the reaction Al(C2H5)3* + TaCl5* → Al(C2H5)3Cl* + TaCl4* on Al-terminated Al3Ta(110) was studied in RPBE//rev-vdW-DF2 (remark: the program warned about an electronic state; close to its periodic image, so may depend on the cell's size; a lower path, on which other bonds change too, may exist; a much lower path may exist; no saddle was found on the path; further bonds break past the saddle), where its energy barrier of the proposed pathway from the isolated adsorbed reactants equals 1.93 eV.

Within rev-vdW-DF2, the formation of HI* and Si* from SiI* and H* on the Si-terminated IrSi (011) facet (axis convention b < a < c) (remark: this method missed its lab check; an adsorbate has partly split; no saddle, and the path may rise further) is found to have an energy barrier of the proposed pathway from the isolated adsorbed reactants of 1.20 eV.

the elementary step MoNCl<sub>2</sub>* + H* → MoNCl* + HCl* on β-Mo<sub>2</sub>N(001) with mixed Mo/N termination was studied in r2SCAN+rVV10//rev-vdW-DF2 (remark: the same calculation in rev-vdW-DF2 missed its lab check; probably too high; no saddle, and the path may rise further), where its energy barrier of the proposed pathway from the isolated adsorbed reactants equals 2.54 eV.

Within optB88-vdW//rev-vdW-DF2, the reaction TaH* + H* → Ta* + H2* on N-terminated ε-TaN(10-11) (remark: the same calculation in rev-vdW-DF2 missed its lab check; probably too high; no saddle, and the path may rise further; a reactant or product has no intact minimum) is found to have an energy barrier of the proposed pathway from the isolated adsorbed reactants of 2.03 eV.

the reaction Al(C2H5)2* + RuCl2(CO)3* → Al(C2H5)2Cl* + RuCl(CO)3* on the Al-terminated RuAl(100) surface was studied in r2SCAN+rVV10//rev-vdW-DF2 (remark: the same calculation in rev-vdW-DF2 missed its lab check; close to its periodic image, so may depend on the cell's size; no saddle, as the path falls straight to the products), where its energy barrier of the proposed pathway from the isolated adsorbed reactants equals 0.53 eV.

Al(CH3CH(CH2)CH3)2* + RhCl(PF3)2* → Al(CH3CH(CH2)CH3)2Cl* + Rh(PF3)2* on the Al/Rh-terminated RhAl(110) surface was studied in RPBE//rev-vdW-DF2 (remark: no saddle, as the path falls straight to the products), where its energy barrier of the proposed pathway from the isolated adsorbed reactants equals 0.05 eV.

the elementary step HCl(ads) + O(ads) → OH(ads) + Cl(ads) on Mo(110) was studied in r2SCAN+rVV10//rev-vdW-DF2 (remark: the same calculation in rev-vdW-DF2 missed its lab check; no saddle, as the path falls straight to the products; the top lies below the separated reactants or products), where its energy barrier of the proposed pathway from the isolated adsorbed reactants equals -0.06 eV.

Within r2SCAN+rVV10//rev-vdW-DF2, the reaction CoCl2* + SiH3* → CoCl* + SiH3Cl* on Co(0001) (remark: the same calculation in rev-vdW-DF2 missed its lab check; no saddle was found on the path; a reactant or product has no intact minimum) is found to have an energy barrier of the proposed pathway from the isolated adsorbed reactants of 2.40 eV.

Within r2SCAN+rVV10//rev-vdW-DF2, the reaction TiBr4* + SiI3* → TiBr3* + SiBrI3* on Si-terminated TiSi(210) (axes b < c < a) (remark: the same calculation in rev-vdW-DF2 missed its lab check; an adsorbate has partly split; close to its periodic image, so may depend on the cell's size; a lower path, on which other bonds change too, may exist; a much lower path may exist; no saddle was found on the path) is found to have an energy barrier of the proposed pathway from the isolated adsorbed reactants of 1.65 eV.

the reaction HfCl* + H* → Hf* + HCl* on Si-terminated HfSi(210) (axes b < c < a) was studied in rev-vdW-DF2 (remark: this method missed its lab check; freeing the products takes more than this barrier; no saddle, and the path may rise further; a reactant or product has no intact minimum), where its energy barrier of the proposed pathway from the isolated adsorbed reactants equals 2.59 eV.

the reaction Ru(cymene)* + O* → Ru(cyclo[C(CH(CH3)2)CHCHC(CH2)CHCH])* + OH* on Ru(0001) (cymene: p-cymene) was studied in rev-vdW-DF2 (remark: this method missed its lab check; no saddle, and the path may rise further), where its energy barrier of the proposed pathway from the isolated adsorbed reactants equals 1.47 eV.

HCl* + O* → OH* + Cl* on the silicon-terminated (110) surface of Mo<sub>3</sub>Si was studied in optB88-vdW//rev-vdW-DF2 (remark: the same calculation in rev-vdW-DF2 missed its lab check; no saddle was found on the path; the top lies below the separated reactants or products), where its energy barrier of the proposed pathway from the isolated adsorbed reactants equals -0.09 eV.

Within RPBE//rev-vdW-DF2, the reaction TiI* + H* → Ti* + HI* on Al-terminated γ-TiAl(110) (remark: no saddle was found on the path; the top lies below the separated reactants or products) is found to have an energy barrier of the proposed pathway from the isolated adsorbed reactants of 2.42 eV.

adsorbed Si<sub>3</sub>H<sub>8</sub> + adsorbed I → adsorbed SiH<sub>3</sub>SiH<sub>2</sub>SiH<sub>2</sub> + adsorbed HI on Si-terminated NbSi<sub>2</sub>(10-12) was studied in RPBE//rev-vdW-DF2 (remark: no saddle was found on the path), where its energy barrier of the proposed pathway from the isolated adsorbed reactants equals 1.42 eV.

Within optB88-vdW//rev-vdW-DF2, the surface reaction of acac ligands with adsorbed HCOOH to adsorbed Hacac and HCOO on Cu(111) (Hacac: acetylacetone (enol), acac: acetylacetonate) (remark: the same calculation in rev-vdW-DF2 missed its lab check; no saddle, as the path falls straight to the products; the top lies below the separated reactants or products) is found to have an energy barrier of the proposed pathway from the isolated adsorbed reactants of -0.11 eV.

Within r2SCAN+rVV10//rev-vdW-DF2, the reaction TiCl* + H* → Ti* + HCl* on Si/Ti-terminated C54-TiSi2(131) (axes a < b < c) (remark: the same calculation in rev-vdW-DF2 missed its lab check; freeing the products takes more than this barrier; no saddle, and the path may rise further; a reactant or product has no intact minimum) is found to have an energy barrier of the proposed pathway from the isolated adsorbed reactants of 2.14 eV.

the reaction ZrCl* + H* → Zr* + HCl* on Si-terminated ZrSi2(021) (axes c < a < b) was studied in RPBE//rev-vdW-DF2 (remark: probably too high; no saddle, and the path may rise further; the top lies below the separated reactants or products), where its energy barrier of the proposed pathway from the isolated adsorbed reactants equals 2.47 eV.

the surface reaction ZnBr(ads) + H(ads) → Zn(ads) + HBr(ads) on W(110) was studied in optB88-vdW//rev-vdW-DF2 (remark: the same calculation in rev-vdW-DF2 missed its lab check; a lower path, on which other bonds change too, may exist; no saddle, and the path may rise further), where its energy barrier of the proposed pathway from the isolated adsorbed reactants equals 2.06 eV.

the reaction ScCp2Cl* + H* → ScCp2* + HCl* on Al/Sc-terminated Al3Sc(111) was studied in rev-vdW-DF2 (remark: this method missed its lab check; probably too high; no saddle, and the path may rise further), where its energy barrier of the proposed pathway from the isolated adsorbed reactants equals 2.01 eV.

the reaction Ir(CH2CHCHCH2)(Cp)* + O* → Ir(CH2CHCCH2)(Cp)* + OH* on Ir(111) was studied in r2SCAN+rVV10//rev-vdW-DF2 (remark: the same calculation in rev-vdW-DF2 missed its lab check; a lower path, on which other bonds change too, may exist; no saddle was found on the path), where its energy barrier of the proposed pathway from the isolated adsorbed reactants equals 0.53 eV.

Within RPBE//rev-vdW-DF2, the reaction TiI4* + AlH3* → AlH3I* + TiI3* on Al-terminated Al3Ti(110) (remark: no saddle was found on the path) is found to have an energy barrier of the proposed pathway from the isolated adsorbed reactants of 0.71 eV.

H<sub>2</sub>_ads + Cl_ads -> HCl_ads + H_ads on CoSi(100) (mixed Co/Si-terminated) was studied in r2SCAN+rVV10//rev-vdW-DF2 (remark: the same calculation in rev-vdW-DF2 missed its lab check; no saddle was found on the path; the slab's lower magnetic state isn't used), where its energy barrier of the proposed pathway from the isolated adsorbed reactants equals 1.26 eV.

Within r2SCAN+rVV10//rev-vdW-DF2, the reaction TiBr* + H* → Ti* + HBr* on N/Ti-terminated TiN(100) (remark: the same calculation in rev-vdW-DF2 missed its lab check; freeing the products takes more than this barrier; no saddle, and the path may rise further; a reactant or product has no intact minimum) is found to have an energy barrier of the proposed pathway from the isolated adsorbed reactants of 2.60 eV.

Within RPBE//rev-vdW-DF2, the reaction SiH4* + Cl* → SiH3* + HCl* on Sc/Si-terminated ScSi(010) (axes c < a < b) (remark: the program warned about an electronic state; freeing the products takes more than this barrier; probably too high; no saddle, and the path may rise further; a reactant or product has no intact minimum) is found to have an energy barrier of the proposed pathway from the isolated adsorbed reactants of 2.58 eV.

adsorbed H<sub>2</sub>O + adsorbed I → adsorbed HI + adsorbed OH on Si-terminated NiSi<sub>2</sub>(111) was studied in optB88-vdW//rev-vdW-DF2 (remark: the same calculation in rev-vdW-DF2 missed its lab check; a lower minimum lies just before the saddle; no saddle was found on the path; the top lies below the separated reactants or products), where its energy barrier of the proposed pathway from the isolated adsorbed reactants equals 0.12 eV.

Within RPBE//rev-vdW-DF2, WBr(ads) + H(ads) → W(ads) + HBr(ads) on Si-terminated tetragonal WSi<sub>2</sub>(112) (remark: no saddle was found on the path; the top lies below the separated reactants or products) is found to have an energy barrier of the proposed pathway from the isolated adsorbed reactants of 2.90 eV.

the elementary step *PtF<sub>6</sub> + *SiH<sub>3</sub> → *PtF<sub>5</sub> + *SiH<sub>3</sub>F on the Si-terminated (011) surface of PtSi (b < a < c setting) was studied in optB88-vdW//rev-vdW-DF2 (remark: the same calculation in rev-vdW-DF2 missed its lab check; no saddle, as the path falls straight to the products; further bonds break past the saddle), where its energy barrier of the proposed pathway from the isolated adsorbed reactants equals 0.47 eV.

Within r2SCAN+rVV10//rev-vdW-DF2, the reaction Ni(tmeda)Cl2* + SiH3* → Ni(tmeda)Cl* + SiH3Cl* on Ni/Si-terminated NiSi(111) (tmeda: tetramethylethylenediamine) (remark: the same calculation in rev-vdW-DF2 missed its lab check; no saddle, as the path falls straight to the products; further bonds break past the saddle) is found to have an energy barrier of the proposed pathway from the isolated adsorbed reactants of 0.99 eV.

H<sub>2</sub>O_ads + O_ads → 2 OH_ads over CoSi<sub>2</sub>(111) with Si termination was studied in RPBE//rev-vdW-DF2 (remark: no saddle, as the path falls straight to the products; the top lies below the separated reactants or products), where its energy barrier of the proposed pathway from the isolated adsorbed reactants equals -0.18 eV.

the reaction hfac* + CH3OH* → Hhfac* + CH3O* on Rh(111) (Hhfac: hexafluoroacetylacetone (enol), hfac: hexafluoroacetylacetonate) was studied in optB88-vdW//rev-vdW-DF2 (remark: the same calculation in rev-vdW-DF2 missed its lab check; a lower minimum lies just before the saddle; no saddle was found on the path), where its energy barrier of the proposed pathway from the isolated adsorbed reactants equals 0.13 eV.

Within RPBE//rev-vdW-DF2, the H<sub>2</sub>O* + Cl* → HCl* + OH* step on the (110) surface of IrAl with mixed Al/Ir termination (remark: no saddle, and the path may rise further) is found to have an energy barrier of the proposed pathway from the isolated adsorbed reactants of 0.96 eV.

Within optB88-vdW//rev-vdW-DF2, RhCl<sub>2</sub>* + H* → RhCl* + HCl* on Si-terminated RhSi(011) (MnP-type, b < a < c) (remark: the same calculation in rev-vdW-DF2 missed its lab check; no saddle was found on the path) is found to have an energy barrier of the proposed pathway from the isolated adsorbed reactants of 0.93 eV.